r²SCAN on r²SCAN+rVV10 geometries run on bare C54-TiSi2(001), surface Si atom (bonded to 2 Si and 3 Ti, and to N of the adsorbate; 0.1 Å below the adsorbate-free surface's top heavy atom; one of 2 alike) beside adsorbed atomic N, coverage 0.64 per nm² (remark: the thin slab distorts; the surface is metastable, as it has a lower form) finished: Bader effective charge of silicon in the ground state = 0.34 e, final-state partial charge on Si from Bader analysis, including the charge of the core hole = -0.28 e, range of initial-state Si 2p3/2 core-level shifts among like atoms (max − min) = 0.09 eV
DFT-r2SCAN run on O-site F dopant in amorphous InGaZnO (In/Ga/Zn = 5/1/6), substituting for O that had Zn neighbors at 1.94, 1.97 and 2.03 Å and one In at 2.10 Å, Fermi energy at the conduction band edge, with respect to ½F2 and ½O2 (remark: a learned potential made the glass; not checked against measurements; one site in one model) finished: energy of formation for charge state +1 = -1.73 eV
rev-vdW-DF2 run on AlMe2(OiPr) adsorbed on bare Ru(0001), molecular adsorption, coverage 0.99 nm⁻² (remark: the same calculation in r2SCAN+rVV10 missed its lab check; counts from the monomer, though the vapour can be largely dimers; at best metastable, as a reacted form is lower in r2SCAN+rVV10) finished: E_slab+ads − E_slab − E_ads,free = -2.10 eV
DFT-HSE06 run on HfZrO4 (HZO) (Pc), point defect Y_Zr, alloy with ordered site occupancies, energetically preferred defect structure taken separately for each charge (remark: not checked against measurements) finished: lowest eigenvalue of the elastic dipole tensor in charge state -1, with the Fermi level at the VBM (positive for lattice expansion) = 5.5 eV, intermediate principal component of the defect elastic dipole in charge state -1, Fermi energy at the valence-band maximum, positive for a defect that expands the host = 9.3 eV, largest elastic dipole eigenvalue at charge -1, Fermi energy at the valence-band maximum (positive if the lattice expands) = 12.4 eV
B2GP-PLYP-D3(BJ)//ωB97X-D3(BJ) run on ionizing collision of an electron with a free AsClBr molecule producing AsBr + Cl⁺ + 2e (remark: not checked against measurements) finished: thermochemical threshold at 0 K = 15.96 eV
r²SCAN+rVV10 run on hydroxylated monoclinic ZrO2(001), with 7.5 bridging OH per nm², reaction O-H* + Zr(NMe2)4 → O-Zr(NMe2)3* + HNMe2 (first ligand exchange), 1.07 nm² cell (remark: this method missed its lab check on barriers; includes a rearrangement after desorption; no saddle was found; other bonds change too; the barrier from the intact adsorbed state is unknown) finished: overall energy barrier including desorption (largest rise from any state to a later one) = 0.05 eV
DFT-r2SCAN run on cubic scandium oxide (Ia-3), point defect H_i, charge -1, atom: O with 4 Sc at 2.03 to 2.14 Å, 2.3 Å from the defect finished: ground-state partial charge on oxygen from Bader analysis = -1.36 e, O Bader charge variation ΔQ with respect to the perfect lattice = 0.02 e
PBEsol on HSE06 geometries run on β-Si3N4 (P63/m), Ga on Si's site, charge 0, spin 1/2, about Cs symmetry, nucleus: N with 3 Si at 1.74 to 1.76 Å, 2.82 Å from the atom with the most spin, mean of 2 alike finished: ¹⁴N isotropic hyperfine coupling constant = 4.35 MHz, ¹⁴N anisotropic hyperfine constant b (A∥ = a + 2b) = 5.27 MHz, ¹⁴N NQCC = -1.32 MHz, atomic spin population (Voronoi partitioning) = 0.101 electrons
r²SCAN ΔSCF on HSE06 geometries run on SiO2 on Si0.5Ge0.5(001) strained to Si, O atom (bonded to 2 Si at 1.61 to 1.68 Å with an angle of 134°; 3.3 Å from the defect's centre; 0.8 Å into the amorphous SiO2 from the interface) at a Si dangling bond (backed by two Si and one Ge) (charge -1; 0.5 Å into the Si0.5Ge0.5 from the interface) in a stack (remark: atoms' shifts narrowly missed their lab check; one small model of the interface; the alloy is an ordered stand-in) finished: ΔBE(O 1s) vs. the interior mean of defect-free amorphous SiO2 = -1.68 eV
DFT-PBEsol run on Li2PdGa (F-43m), r2SCAN structure finished: ρ₀λ product (constant mean free path approximation) = 8.27 ×10⁻¹⁶ Ω m²
ωB97M-V//ωB97X-D3(BJ) run on the gas-phase dissociative electron attachment e⁻ + CF3CH2CF3 → CF3CHCF3 + H⁻, parent molecule: 1,1,1,3,3,3-hexafluoropropane (remark: not checked against measurements) finished: thermochemical threshold at 0 K = 3.71 eV
ωB97M-V/SMD//B3LYP-D4 run on aqueous cleavage of the Si-O bond of Si(OH)-O at a bridgehead of the cage Si(OSiH2O)3SiH (a cluster model of SiO2) by HF2⁻, plus 3 explicit H2O, etchant conc. 1 M, proceeding associatively (remark: this method missed its lab check) finished: free energy of the pre-reaction complex with respect to the isolated reactants at 25 °C = 16.8 kJ/mol, first transition-state free energy referenced to the reactants at infinite separation (silicon–fluorine bond formation, 25 °C) = 41.2 kJ/mol, free energy ΔG of the reaction intermediate referenced to infinitely separated reactants (adduct, 25 °C) = 30.1 kJ/mol, ΔG‡ of the second TS (Si–O scission with H transfer, 25 °C) measured from the separated reactants = 35.7 kJ/mol, relative Gibbs energy of the post-reaction complex (25 °C, separated reactants as zero) = 6.9 kJ/mol